When Mg3RhIn (Cmcm) is calculated with DFT (r2SCAN), the imaginary part of the interband dielectric function at 0.5 eV is 45, the imaginary part of the interband dielectric function at 0.75 eV is 48, the imaginary part of the interband dielectric function at 1 eV is 42, the imaginary part of the interband dielectric function at 1.25 eV is 27, the imaginary part of the interband dielectric function at 1.5 eV is 26 and the imaginary part of the interband dielectric function at 2 eV is 16.
We ran r2SCAN+rVV10 on La₅GeBi₄ (I4/m) and found that its imaginary part of the interband dielectric function at 3 eV is 10 and its imaginary part of the interband dielectric function at 5 eV is 11.
We ran DFT (r2SCAN) on Sc7Pd2Se2 (Imm2) and found that its imaginary part of the interband dielectric function at 0.5 eV is 43, its imaginary part of the interband dielectric function at 0.75 eV is 35, its imaginary part of the interband dielectric function at 1 eV is 29, its imaginary part of the interband dielectric function at 1.25 eV is 25, its imaginary part of the interband dielectric function at 1.5 eV is 19 and its imaginary part of the interband dielectric function at 2 eV is 11.
We ran r2SCAN+rVV10 on TaNi₂Te₂Se (P2₁/m) and found that its imaginary part of the interband dielectric function at 3 eV is 12 and its imaginary part of the interband dielectric function at 5 eV is 7.8.
We ran r2SCAN+rVV10 on Y5AgTe4 (I4/m) and found that its imaginary part of the interband dielectric function at 3 eV is 6.0 and its imaginary part of the interband dielectric function at 5 eV is 8.2.
We ran DFT (r2SCAN) on AlB2-type HfB₂ and found that its imaginary part of the interband dielectric function at 0.5 eV is 16, its imaginary part of the interband dielectric function at 0.75 eV is 20, its imaginary part of the interband dielectric function at 1 eV is 24, its imaginary part of the interband dielectric function at 1.25 eV is 26, its imaginary part of the interband dielectric function at 1.5 eV is 26 and its imaginary part of the interband dielectric function at 2 eV is 22.
We ran DFT (r2SCAN) on La2Ag6Al3 (P-62m) and found that its imaginary part of the interband dielectric function at 0.5 eV is 72, its imaginary part of the interband dielectric function at 0.75 eV is 56, its imaginary part of the interband dielectric function at 1 eV is 50, its imaginary part of the interband dielectric function at 1.25 eV is 40, its imaginary part of the interband dielectric function at 1.5 eV is 26 and its imaginary part of the interband dielectric function at 2 eV is 13.
When TaVGaC (P6₃mc) is calculated with DFT (r2SCAN), the imaginary part of the interband dielectric function at 0.5 eV is 32, the imaginary part of the interband dielectric function at 0.75 eV is 32, the imaginary part of the interband dielectric function at 1 eV is 34, the imaginary part of the interband dielectric function at 1.25 eV is 24, the imaginary part of the interband dielectric function at 1.5 eV is 17 and the imaginary part of the interband dielectric function at 2 eV is 16.